atomic Ni adsorbed on Al/Ni-terminated NiAl(110) by rev-vdW-DF2 -> net adsorbate charge (Bader partitioning of the electron density) -0.65 e, change in work function due to adsorption of one adsorbate per 0.94 nm² -0.20 eV, ω_max of the adsorbate (harmonic) 191 cm^-1
beta-trisilicon tetranitride, vacant N site, N site with Si coordination number 3 and average bond distance 1.74 Å, supercell moment 1 μB for charge 0, 0 μB for charge -1, metastable atomic arrangement for charge 0 by HSE06 + one-dimensional multiphonon theory (remark: other routes probably dominate; such values missed their lab check badly, and real capture can be far faster) -> direct multiphonon hole capture cross-section at room temperature, charge state -1 1.8e-20 cm², direct multiphonon hole capture cross-section at 150 K, charge state -1 1.4e-20 cm², direct multiphonon hole capture cross-section at 450 K, charge state -1 4.8e-20 cm², direct multiphonon rate coefficient for hole capture at room temperature into the defect with initial charge q = -1 2.1e-13 cm³/s, Ea(σp) near 300 K, q = -1 before capture 0.04 eV